| Formula | Symmetry | Method | Field gradient Vzz (Ra) [×10²¹ V/m²] | Field gradient's asymmetry (Ra) | Field gradient Vzz (Pb) [×10²¹ V/m²] | Field gradient's asymmetry (Pb) |
|---|---|---|---|---|---|---|
| O4PbRa2 | I4/mmm | DFT (r2SCAN) | -10.4 | 0.00 | -19.0 | 0.00 |